First-principles data

As1 Br1 Mg2 (space group R$\bar{3}$m) by hybrid DFT (HSE06) -> calculated lowest direct bandgap 1.66 eV, crystallographic density D$_x$ 3.69 g/cc
iron scandium tantalum sulfide FeSc$_2$TaS$_6$ (space group P$\bar{3}$1m) by HSE06+D3 -> calculated lowest direct bandgap 0.38 eV, crystallographic density D$_x$ 4.52 g/cc
potassium sodium arsenide K$_2$NaAs (space group P6$_3$/mmc) by r²SCAN+rVV10 -> calculated lowest direct bandgap 0.62 eV
Al2 S5 Te1 (space group P$\bar{1}$) by r²SCAN+rVV10 -> calculated lowest direct bandgap 0.23 eV
H4Si9O16 (space group I-4) by hybrid DFT (HSE06) -> calculated lowest direct bandgap 8.10 eV
mercury cadmium zinc telluride HgCdZn$_2$Te$_4$ (space group I$\bar{4}$2m) by hybrid DFT (HSE06) -> calculated lowest direct bandgap 1.40 eV, calculated E$_g$ (with SOC) 1.10 eV
MoO(OH) (space group Pmn21) by r²SCAN+U -> calculated lowest direct bandgap 3.65 eV
Co2MnO5(OH) (space group Cm) by hybrid DFT (HSE06) -> calculated lowest direct bandgap 0.99 eV
ScSbS3 (space group Pnma) by HSE06+D3 -> calculated lowest direct bandgap 2.05 eV, crystallographic density D$_x$ 4.40 g/cc, energy above the convex hull of competing phases 38 meV atom⁻¹
cesium iron oxide CsFeO$_2$ (space group Pnma) by hybrid DFT (HSE06) -> calculated lowest direct bandgap 4.82 eV, crystallographic density D$_x$ 4.87 g/cc, energy above the convex hull of competing phases -121 meV atom⁻¹
Bi1 Cd2 In1 Mn2 Te4 (space group Imm2) by hybrid DFT (HSE06) -> calculated lowest direct bandgap 1.18 eV
manganese zinc silicide Mn$_2$ZnSi$_3$ (space group Amm2) by hybrid DFT (HSE06) -> calculated lowest direct bandgap 2.04 eV
calcium rhenium oxide CaReO$_3$ (space group R$\bar{3}$c) by hybrid DFT (HSE06) -> calculated lowest direct bandgap 2.79 eV
N2 O1 Ti2 (space group Ibca) by r²SCANh -> calculated lowest direct bandgap 1.73 eV, crystallographic density D$_x$ 4.48 g/cc, energy above the convex hull of competing phases 65 meV atom⁻¹
strontium manganese zirconium oxide SrMnZr$_2$O$_6$ (space group R3) by r²SCAN+U -> calculated lowest direct bandgap 3.75 eV
potassium nickel arsenide K$_2$NiAs$_2$ (space group Cmcm) by hybrid DFT (HSE06) -> calculated lowest direct bandgap 1.40 eV, calculated E$_g$ (with SOC) 1.40 eV
calcium zinc manganese nitride CaZnMnN$_2$ (space group P3m1) by hybrid DFT (HSE06) -> calculated lowest direct bandgap 1.67 eV
Ir(NO2)3 (space group R3) by hybrid DFT (HSE06) -> calculated lowest direct bandgap 4.29 eV
Co2 Mo2 O13 Te2 (space group P1) by r²SCAN+U+rVV10 -> calculated lowest direct bandgap 1.27 eV
Mg1 Ni1 Pt1 S4 Zn1 (space group P4$_2$mc) by r²SCAN+rVV10 -> calculated lowest direct bandgap 0.36 eV
Cr1 Cs8 F1 N9 O5 (space group P1) by hybrid DFT (HSE06) -> calculated lowest direct bandgap 1.69 eV, calculated E$_g$ (with SOC) 1.67 eV
Cu3 O5 Si1 (space group Cmc2$_1$) by DFT (r2SCAN) -> calculated lowest direct bandgap 1.00 eV
Al2 Cu1 N4 P1 (space group I$\bar{4}$2m) by hybrid DFT (HSE06) -> calculated lowest direct bandgap 4.07 eV
neodymium yttrium scandium oxide NdYSc$_2$O$_6$ (space group Pm) by DFT (r2SCAN) (remark: 4f levels left out) -> calculated lowest direct bandgap 3.78 eV
As3 Sc1 Se6 (space group P$\bar{1}$) by r²SCAN+rVV10 -> calculated lowest direct bandgap 1.02 eV
francium potassium arsenide FrK$_2$As (space group P6$_3$cm) by hybrid DFT (HSE06) -> calculated lowest direct bandgap 0.40 eV
As2 Ba1 Hg2 O8 (space group P2$_1$/c) by hybrid DFT (HSE06) -> calculated lowest direct bandgap 3.29 eV
MgSO3·5H2O (space group Cm) by hybrid DFT (HSE06) -> calculated lowest direct bandgap 6.29 eV
K3 Mg2 Mn4 P9 Zn6 (space group C2/m) by hybrid DFT (HSE06) -> calculated lowest direct bandgap 1.05 eV
AgInI2 (space group I4/mcm) by hybrid DFT (HSE06) -> calculated lowest direct bandgap 1.28 eV
nickel zirconium tungsten nitride NiZrWN$_4$ (space group P1) by DFT (r2SCAN) -> calculated lowest direct bandgap 0.83 eV
O8 P2 Zn3 (space group P2$_1$/c) by hybrid DFT (HSE06) -> calculated lowest direct bandgap 5.37 eV